Calculations on Y3ScO (space group Pm-3m) with r2SCAN yield an elongation of the Wulff shape of 1, a flatness of the Wulff construction of 1, a weighted surface energy γ̄ (Wulff shape) of 1.052 J m⁻², a nanoparticle formation energy (size 5 nm) of -1.000 eV/atom and a sphericity Ψ of the equilibrium particle shape of 0.96. With r2SCAN, we obtain for Fe6Ga2B (space group P-62m) an elongation of the Wulff shape of 1.13, a flatness of the Wulff construction of 1, an area fraction of the dominant facet family in the Wulff shape of 41 %, a weighted surface energy γ̄ (Wulff shape) of 1.965 J m⁻², a nanoparticle formation energy (size 5 nm) of 0.037 eV/atom and a sphericity Ψ of the equilibrium particle shape of 0.95. Calculations on Ta3GeC2 (space group P63/mmc) with r2SCAN yield an elongation of the Wulff shape of 1.16, a flatness of the Wulff construction of 1, an area fraction of the dominant facet family in the Wulff shape of 47 %, a weighted surface energy γ̄ (Wulff shape) of 1.902 J m⁻², a nanoparticle formation energy (size 5 nm) of -0.354 eV/atom and a sphericity Ψ of the equilibrium particle shape of 0.93. Calculations on Ruddlesden-Popper Sr₄Fe₃O₁₀ with r2SCAN yield an elongation of the Wulff shape of 1, a flatness of the Wulff construction of 1.466, an area fraction of the dominant facet family in the Wulff shape of 44 %, a weighted surface energy γ̄ (Wulff shape) of 0.84 J m⁻², a nanoparticle formation energy (size 5 nm) of -2.297 eV/atom and a sphericity Ψ of the equilibrium particle shape of 0.83. Calculations on Ca₄Cd₃Pb (space group I4/mmm) with r2SCAN+rVV10 yield an elongation of the Wulff shape of 1.03, a flatness of the Wulff construction of 1, a weighted surface energy γ̄ (Wulff shape) of 0.81 J m⁻², a nanoparticle formation energy (size 5 nm) of -0.297 eV/atom and a sphericity Ψ of the equilibrium particle shape of 0.93. With r2SCAN+rVV10, we obtain for RbSbCl₆ (space group C2/c) an elongation of the Wulff shape of 1.132, a flatness of the Wulff construction of 1.19, an area fraction of the dominant facet family in the Wulff shape of 42 %, a weighted surface energy γ̄ (Wulff shape) of 0.16 J m⁻², a nanoparticle formation energy (size 5 nm) of -1.321 eV/atom and a sphericity Ψ of the equilibrium particle shape of 0.89. Calculations on CoPt₈ (space group I4/mmm) with r2SCAN yield an elongation of the Wulff shape of 1.05, a flatness of the Wulff construction of 1, an area fraction of the dominant facet family in the Wulff shape of 57.1 %, a weighted surface energy γ̄ (Wulff shape) of 1.84 J m⁻², a nanoparticle formation energy (size 5 nm) of 0.142 eV/atom and a sphericity Ψ of the equilibrium particle shape of 0.93. With r2SCAN, we obtain for NbMnGe (space group P-62m) an elongation of the Wulff shape of 1, a flatness of the Wulff construction of 1.04, a weighted surface energy γ̄ (Wulff shape) of 1.899 J m⁻², a nanoparticle formation energy (size 5 nm) of -0.202 eV/atom and a sphericity Ψ of the equilibrium particle shape of 0.95.